Calculated properties

| formula | system | theory | remark | Bader charge of Zr (ground state) [e] | Bader charge of Zr (with the core hole, counting its charge) [e] |
|---|---|---|---|---|---|
| hydroxylated monoclinic ZrO2(001), with 7.5 bridging OH per nm² | surface Zr atom (bonded to 6 O, and to N of the adsorbate; 1.0 Å below the adsorbate-free surface's top heavy atom) beside the adsorbed product of the step O-H* + Ta(NtBu)(NEt2)3 → O-Ta(NtBu)(NEt2)2* + HNEt2, coverage 0.93 per nm² | r2SCAN on r2SCAN+rVV10 geometries | the product may have lower forms | 2.64 | 2.65 |